Calculated properties

| Formula | Symmetry | Case | Theory | Remark | Result |
|---|---|---|---|---|---|
| SiH₃I* → SiH₃* + I* step on the Ni-terminated δ-Ni₂Si(100) slab (axes b < a < c) | - | - | rev-vdW-DF2 | it probably has a faster way to split | silicon-iodine distance in the activated complex (bond being broken) 3.49 Å; magnitude of the imaginary frequency at the transition state in the rigid-slab approximation 135 1/cm; net Bader charge on the adsorbate in the activated complex -0.03 e; ZPE correction to the forward barrier -0.01 eV |
| monoclinic HfO₂ | - | N replacing O (NO), charge +2, spin 1/2, on the O site with 3 Hf at a mean 2.08 Å, about C1 symmetry, nucleus: Hf with 7 O at 2.03 to 2.26 Å, 3.09 Å from the atom with the most spin | PBEsol on HSE06 geometries | the isotropic part lacks core polarization | A_iso(¹⁷⁷Hf) 27.0 MHz; axial hyperfine constant b of hafnium-177 with A∥ = a + 2b 3.07 MHz |
| InGaZnO₄ (amorphous, low density, 4.75 g/cm³) | - | O atom (bonded to 2 Ga; to 2 Ga and 1 Zn without the defect; 2.90 Å from the defect) at interstitial H (charge +1; as a hydroxyl; nearest metals Zn at 2.4 Å, Ga at 2.5 Å, Zn at 2.7 Å, Zn at 3.3 Å and Zn at 3.3 Å) | HSE06 on r2SCAN geometries | such values missed their lab check; a learned potential made the glass; includes a lasting rearrangement of the glass; the sign means little, as η is near 1 | ¹⁷O quadrupolar coupling constant C_Q 5.81 MHz |
| amorphous InZnO_x (In/Zn = 2/1) | - | O atom (bonded to 3 In and 1 Zn; 2.80 Å from the defect) at interstitial H (charge -1; as H on metal; nearest metals Zn at 1.7 Å, In at 2.0 Å, Zn at 2.7 Å, In at 2.8 Å and In at 3.2 Å) | LAK on r2SCAN geometries | such values missed their lab check; a learned potential made the glass; usually not the lowest form at this charge | ¹⁷O quadrupolar coupling constant C_Q -1.89 MHz |
| Al(C₂H₅)₂ on the Al/Ni-terminated (110) surface of NiAl | - | - | rev-vdW-DF2 | - | shortest adsorbate-to-substrate Al–Ni bond distance 2.53 Å; shortest aluminum-aluminum bond from adsorbate to surface 2.89 Å; adsorbate Al–C bond length 2.01 Å; C–C bond length in the adsorbate 1.54 Å |
| two-atom system of uncharged Si and As in free space | - | lowest-energy state found, with respect to the isolated atoms | scalar-relativistic r2SCAN | not checked against measurements | interatomic potential at 0.5 Å 928.4 eV; interatomic potential at 0.6 Å 530.5 eV; interatomic potential at 0.7 Å 303.0 eV; interatomic potential at 0.8 Å 181.2 eV; interatomic potential at 0.9 Å 114.0 eV; interatomic potential at 1 Å 74.25 eV |
| gas-phase ion-pair formation e⁻ + VCl3(NHMe) → VCl2(NHMe)⁺ + Cl⁻ + e⁻ | - | - | PBE0-D3(BJ)//ωB97X-D3(BJ) | not checked against measurements; the double hybrid and the other functionals disagree | minimum energy thermochemically required for the reaction at 0 K 8.05 eV |
| the reaction NH2NH* → NH2* + NH* on Rh(211) | - | - | harmonic transition-state theory on r2SCAN+rVV10//rev-vdW-DF2 | the same calculation in rev-vdW-DF2 missed its lab check on barriers; the slab's lower magnetic state isn't used | 200 °C forward rate constant, log10(k/s⁻¹) 6.8; 300 °C forward rate constant, log10(k/s⁻¹) 8.0; 400 °C forward rate constant, log10(k/s⁻¹) 8.9; log10 of the site-normalized backward rate constant in s⁻¹ at unit coverages, 300 °C -7.4 |
| Ti₅Al₂C₃ | R3̄m, rhombohedral | relaxed using the r2SCAN functional | r2SCAN + Boltzmann transport with a constant mean free path | this method missed its lab check; the bands' parts of the mean Hall coefficient nearly cancel, so unequal scattering could change even its sign; so anisotropic that a polycrystal's value can lie far from the mean | ordinary Hall coefficient for B ∥ a and ω_cτ ≪ 1 at 295 K (R_H < 0 for electrons) -3.54 ×10⁻¹⁰ m³/C; ordinary weak-field Hall coefficient at 295 K with the field along the c axis (negative for electron-like carriers) 3.02 ×10⁻¹⁰ m³/C; ordinary Hall effect (OHE) coefficient averaged over orientations at 295 K (weak field, negative for electrons) -1.35 ×10⁻¹⁰ m³/C |
| Hf_Pt defect 2.3 Å below the Pt(111) surface | - | - | BEEF-vdW on rescaled rev-vdW-DF2 geometries | the same calculation in rev-vdW-DF2 missed its lab check on pure metals | formation energy of substitutional Hf on the Pt site (referenced to the elemental solids) -4.92 eV; segregation energy E_seg with respect to the same type of site at a depth of 4.6 Å (negative if this site is favoured) -0.39 eV |
| gas-phase dissociative electron attachment e⁻ + Ru(CO)3(py) → Ru(CO)2(py)⁻ + CO | - | py: pyridine | B2GP-PLYP-D3(BJ)//ωB97X-D3(BJ) | not checked against measurements | minimum energy thermochemically required for the reaction at 0 K 0.65 eV |
| amorphous mixed oxide of indium, gallium and zinc in the atomic proportions 5:1:6 | - | O atom (bonded to 1 In and 2 Zn; 3.68 Å from the defect) at interstitial H (charge +1; as a hydroxyl; nearest metals Zn at 2.5 Å, In at 2.6 Å, In at 2.7 Å, In at 3.1 Å and Ga at 3.2 Å) | r2SCAN | not checked against measurements; a learned potential made the glass; without the cell's charged background, about 0.2 eV higher per unit of positive charge; with the core hole its sign may differ | O 1s binding energy shift without final-state effects, relative to the O average in the defect-free film -0.01 eV; O 1s BE shift (initial state only, same atom, defective minus pristine) 0.04 eV |